Computed values

Formula	Symmetry	Method	Conduction-band effective mass [m₀]
rhombohedral Tl2PbSe2O8	R-3m	WC	0.52
monoclinic GaAgMgTe3	Cm	r²SCAN	0.13
cubic Rb3OI	Pm-3m	r²SCAN	0.33
tetragonal Bi2Na2O2SSe	P4mm	r2SCAN+D3(BJ)	0.26